With r²SCAN+rVV10, we obtain for ScNi4Sb (F-43m) (remark: doubtful: the average over energy may be far from the value at the Fermi level itself, and can even change the other way) a DOS near EF (about ±0.2 eV) of 0.931 states/eV per atom.
Calculations on Cd4Al2PNO4 (Cm) with r2SCAN yield a harmonic mean of the directional hole effective masses of 0.905 m_0, a frequency of the highest optical mode at Γ in the computed cell of 744.2 cm⁻¹ and a ΔE_mix vs. Cmc21 Cd₂AlNO₂ and Cmc21 Cd₂AlPO₂ of 35.07 meV atom⁻¹.